First-principles data

## Hf2S3Te [C2/m]
rVV10 results
enthalpy of formation: -1.5 eV/atom

## monoclinic Cd2Pb2PAs3 [C2]
BEEF-vdW results
enthalpy of formation: 0.0 eV/atom

## CuNbSe3 [R-3]
DFT-LDA results
remark: doubtful: it includes the strain energy of another functional's geometry
enthalpy of formation: -0.5 eV/atom

## La2Pt2Au [P4/mbm]
DFT (PBEsol) results
enthalpy of formation: -1.0 eV/atom

## Hf3TiCr2Si4 [Amm2]
r2SCAN meta-GGA results
enthalpy of formation: -0.6 eV/atom

## tetragonal NbRhAl2 [P4/mmm]
DFT (PBEsol) results
enthalpy of formation: -0.7 eV/atom

## rhombohedral ScZrP2 [R-3m]
OFR2 results
remark: doubtful: it includes the strain energy of another functional's geometry
enthalpy of formation: -1.6 eV/atom

## Co3Al4 [R-3m]
r²SCAN+rVV10 results
enthalpy of formation: -0.4 eV/atom

## dehydroxylated pyrophyllite (Al2Si4O11)
rev-vdW-DF2 results
enthalpy of formation: -3.0 eV/atom

## rhombohedral Sc2InS [R3m]
vdW-DF3-opt2 results
enthalpy of formation: -1.3 eV/atom

## monoclinic SbAs2Se6 [C2/c]
vdW-DF3-opt2 results
remark: doubtful: it includes the strain energy of another functional's geometry
enthalpy of formation: 0.0 eV/atom

## tetragonal ordered BaIn2.5Al1.5 [P-4m2]
WC results
remark: doubtful: it includes the strain energy of another functional's geometry
enthalpy of formation: -0.4 eV/atom

## tetragonal K10PdPtAg2O4 [I4/mmm]
r2SCAN meta-GGA results
enthalpy of formation: -0.7 eV/atom

## tetragonal Ti3TaCo8 [P-4m2]
SOGGA11 results
remark: doubtful: it includes the strain energy of another functional's geometry
enthalpy of formation: -0.2 eV/atom

## hexagonal Sr6SiSn2 [P-62m]
SCAN+rVV10 results
remark: doubtful: it includes the strain energy of another functional's geometry
enthalpy of formation: -0.6 eV/atom

## orthorhombic IrAsTe [Pca2_1]
HSE06 hybrid DFT results
remark: doubtful: two programs disagree under PBEsol
enthalpy of formation: -0.7 eV/atom